Simulation summary

formula & space group & case & theory & remark & result \\
\hline
HZO & Pc & C(O)-La(Hf), polar orthorhombic phase, Hf and Zr in alternate (001) planes, charge 0, spin 1/2, on the O site with 2 Hf and 2 Zr at a mean 2.19 Å, about C1 symmetry, nucleus: Zr with 6 O at 2.05 to 2.18 Å and 1 C at 2.59 Å, 2.59 Å from the atom with the most spin & r²SCAN on HSE06 geometries & this charge is never the stable one; the isotropic part is numerically unsure by about 3 MHz; the isotropic part lacks core polarization; in a test radical the isotropic part was over 25% off the all-electron value & isotropic component of the ⁹¹Zr hyperfine tensor -31.5 MHz \\
α-cristobalite SiO2(101) with 4.9 single silanols per nm² & - & band of the O-H stretch of hydrogen-bonded OH bonded to Hf (one mode per cell) at the reacting site before the step O-Hf(C5H5)(OH)2* + H2O → O-Hf(OH)3* + CpH (earlier: HfCp(NMe2)3 binds at O-H and loses NMe2 as HNMe2, then H2O replaces the grafted group's NMe2 with OH, releasing HNMe2 (twice)), 1.6 nm² cell & rev-vdW-DF2 & such values missed their lab check in r2SCAN+rVV10 & harmonic vibrational wavenumber ν̃ 3544 cm^-1 \\